* ordered Sr<sub>2</sub>GaSi<sub>0.5</sub>Ge<sub>0.5</sub>N (Pm, no. 6): SCAN (remark: doubtful: it includes the strain energy of another functional's geometry) ΔE<sub>mix</sub> vs. P21/m Sr<sub>2</sub>GaGeN and P21/m Sr<sub>2</sub>GaSiN 0.092 meV atom⁻¹